DFT results

PET-OMAD-S+D3(BJ) (machine-learned potential) predicts that hexagonal ordered Ga₀.₅Al₀.₅S in P6̄m2 has a G_Hill of 25.37 GPa, a Hill-averaged Young's modulus of 63.28 GPa, an elastic stiffness constant C11 of 110.6 GPa, an elastic stiffness constant C12 of 35.01 GPa, an elastic stiffness constant C13 of 13.47 GPa and an elastic stiffness constant C33 of 57.46 GPa.
PET-OMat-S (machine-learned potential) gives monoclinic ZnCd₅S₄Se₂ in Cm a G_Hill of 18.20 GPa, a Hill-averaged Young's modulus of 48.86 GPa, a Poisson's ratio ν_H in the Hill approximation of 0.342, a polycrystalline longitudinal sound velocity of 3.973 km/s, a transverse elastic wave velocity in the polycrystal of 1.946 km/s and a Θ_D (elastic) of 218.8 K.